First-principles data

When the (010) facet of monoclinic Co2P2O7 [P21/c] (4.8 Å film) is calculated with PBEsol (remark: not the ground state), the specific surface energy is 0.70 J m⁻².
When the (11-20) surface of RbNaTlBi [R3m] (5.3 Å film) is calculated with MACE-MPA-0 (machine-learned potential), the specific surface energy is 0.21 J m⁻².
When the (100) surface of LaTi2Ga4 [I4/mmm] (6.8 Å film) is calculated with r2SCAN+SOC (remark: doubtful: it includes the strain energy of another functional's geometry), the specific surface energy is 1.41 J m⁻².
When the (010) surface of Nb4W3 [Cm] (4.8 Å film) is calculated with HSE06 (remark: doubtful: it includes the strain energy of another functional's geometry), the specific surface energy is 3.27 J m⁻².
We ran HISS on the (11-20) surface of ZnMoN2 [P63/mmc] (5.8 Å film) (remark: doubtful: it includes the strain energy of another functional's geometry) and found that its specific surface energy is 2.75 J m⁻².
We ran r2SCAN+SOC on the (11-20) facet of rhombohedral LaPdAuIn [R3m] (7.1 Å film) (remark: doubtful: it includes the strain energy of another functional's geometry) and found that its specific surface energy is 0.99 J m⁻².
We ran MEAM (force field) on the (110) surface of PtNi5 [P4/mmm] (10.9 Å film) and found that its specific surface energy is 1.88 J m⁻².
When the (11-20) facet of rhombohedral Mg2YPd4Al [R-3m] (11.3 Å film) is calculated with r2SCAN+D3(BJ) (remark: doubtful: it includes the strain energy of another functional's geometry), the specific surface energy is 1.49 J m⁻².
When the (110) facet of monoclinic Nb5V [C2/m] (12.2 Å film) is calculated with HISS+SOC (remark: doubtful: it includes the strain energy of another functional's geometry), the specific surface energy is 2.51 J m⁻².
We ran r2SCAN on the (110) facet of monoclinic NiPS [P21/c] (7.7 Å film) and found that its specific surface energy is 0.87 J m⁻².
We ran PBEsol on the (010) facet of monoclinic Be2Zn3SSe4 [Cm] (5.7 Å film) and found that its specific surface energy is 0.48 J m⁻².
When the (101) facet of tetragonal Zr2Ta2Rh [I4/mmm] (13.0 Å film) is calculated with r2SCAN, the specific surface energy is 2.32 J m⁻².
When the (100) facet of orthorhombic CaO2 [Pna21] (10.5 Å film) is calculated with MACE-MPA-0 (machine-learned potential), the specific surface energy is 1.30 J m⁻².
We ran PBEsol on the (010) facet of orthorhombic WCoPt [Imm2] (9.2 Å film) and found that its specific surface energy is 3.46 J m⁻².
When the (110) facet of cubic PtNiAl2 [Fm-3m] (4.2 Å film) is calculated with r2SCAN, the specific surface energy is 1.52 J m⁻².
When the (100) surface of Hf4Ru3Ir [I4/mmm] (4.6 Å film) is calculated with HISS (remark: doubtful: it includes the strain energy of another functional's geometry), the specific surface energy is 2.38 J m⁻².
When the (100) surface of PtNi3 [I4/mmm] (9.0 Å film) is calculated with SevenNet-l3i5 (machine-learned potential), the specific surface energy is 2.24 J m⁻².
When the (100) facet of orthorhombic Cd2HgTe3 [Pmn21] (4.6 Å film) is calculated with GAM (remark: doubtful: it includes the strain energy of another functional's geometry), the specific surface energy is 0.11 J m⁻².
We ran r2SCAN on the (11-20) surface of NaLuSe2 [R-3m] (8.0 Å film) and found that its specific surface energy is 0.77 J m⁻².
We ran BEEF-vdW on the (110) facet of monoclinic Sc4ZrRh [C2/m] (9.4 Å film) (remark: doubtful: it includes the strain energy of another functional's geometry) and found that its specific surface energy is 1.52 J m⁻².
When the (110) facet of orthorhombic Cu2SiS3 [Cmc21] (16.3 Å film) is calculated with r2SCAN, the specific surface energy is 0.45 J m⁻².
We ran vdW-DF3-opt1 on the (110) facet of tetragonal IrCo4Al5 [P4/mmm] (8.1 Å film) (remark: doubtful: it includes the strain energy of another functional's geometry) and found that its specific surface energy is 2.37 J m⁻².
We ran PBEsol on the (001) facet of orthorhombic YWN3 [Cmcm] (9.0 Å film) and found that its specific surface energy is 1.21 J m⁻².
We ran HSE06 on the (100) facet of tetragonal double perovskite Sr2ZnWO6 (5.5 Å film) and found that its specific surface energy is 0.86 J m⁻².